intermetallic Be₂Nb (P6/mmm)
functional: DFT-PBEsol
remark: without LO-TO splitting
ω_max(Γ): 710 cm-1

intermetallic Ti₃Co₂Cu (P4/mmm), biaxially strained by +1.5% in the (001) plane
functional: DFT-r2SCAN
remark: without LO-TO splitting
ω_max(Γ): 290 cm-1